Calculated properties

According to GLLB-SC, the (0 0 1) HfIn₂Cl₂Br₄ surface (space group No. 12) (6.0 Å film) has a theoretical Eg (direct) of 4.767 eV.
At the HSE06 hybrid DFT level, substitutional hafnium on the calcium site in CuRh₃Ca₂Sb₄ (space group No. 21) (1 in 6) shows a mean density of states in a window of roughly ±0.4 eV centred on EF of 0.389 states/eV per atom.
At the SevenNet-l3i5 (machine-learned potential) level, GaAlLu₂Zn₂Se₂Te₆ (space group No. 1) shows an incompressibility of 27 GPa.
At the DFT (PBEsol) level, the (1 0 0) Co₂HfB₂ surface (space group No. 139) (6.8 Å film) shows an electron work function of 4.7 eV.
At the HSE06+D3(BJ) level, Sn₂Ti₂ZrSe₁₀ (space group No. 12) shows a theoretical Eg (direct) of 0.862 eV.
At the HISS level, substitutional manganese on the bismuth site in BiSc₄Te₃ (space group No. 139) (1 in 4) shows a mean density of states in a window of roughly ±0.4 eV centred on EF of 0.350 states/eV per atom.
At the HSE06 hybrid DFT level, V substituting for Nb in Sr3Nb2O7 (space group I4/mmm) (1 in 4) shows a substitution energy E_sub of -1.9 eV.
At the PET-OMat-S (machine-learned potential) level, substitutional copper on the nickel site in Ni₄PtMo (space group No. 216) (1 in 16) shows a substitution energy E_sub of 0.3 eV.